PBE predicts that Ge3Si (C2/m) (remark: doubtful: the gap is so narrow that the bands may be crossed or inverted) has a theoretical bandgap of 0.13 eV.
PBEsol gives Sn₄IrLa₂ (Amm2, orthorhombic) (+2% isotropic strain within the (010) plane) a theoretical bandgap of 0.00 eV.
PBE0@PBE predicts that Al₂InSb₃ (P3m1, trigonal) has a theoretical bandgap of 1.75 eV.
PBEsol predicts that Si₇C (P-43m, cubic) (+5.4% [110]/[001] shear strain) has a theoretical bandgap of 0.00 eV.
GFN1-xTB (tight binding) predicts that a nanosheet of B₂PN (uniaxial strain εxx = +0.8%, x ∥ shortest lattice vector) has a theoretical bandgap of 1.18 eV.
HSE06 predicts that NaNbO3 (R3m) has a theoretical bandgap of 3.72 eV. As measured, NaNbO3 (perovskite, Pbcm) has a band gap of 3.3 eV.
rSCAN gives Mo₂WTaGe₄Si₄ (Imm2, orthorhombic) a theoretical bandgap of 0.00 eV.
rSCAN predicts that h-BN (P63/mmc) has a theoretical bandgap of 4.06 eV. Measurements on it find a band gap of 6.0 eV (hexagonal (α-BN), approximate).
PBE gives Cd₃S₂Se (P3m1, trigonal) (3 GPa) a theoretical bandgap of 0.82 eV.
PBEsol predicts that Pb₅S₂Se₂Te (I4mm, tetragonal) (I4mm ordered phase, 60% dissimilar pairs) has a theoretical bandgap of 0.34 eV.
GLLB-SC predicts that SnGeO₄ (Pmn2₁, orthorhombic) (+1.5% axial strain in the [100] direction) has a theoretical bandgap of 2.42 eV.
LDA predicts that AlScY₆N₈ (P2/m, monoclinic) (+0.5% axial strain in the [100] direction) (remark: doubtful: the gap is so narrow that the bands may be crossed or inverted) has a theoretical bandgap of 0.05 eV.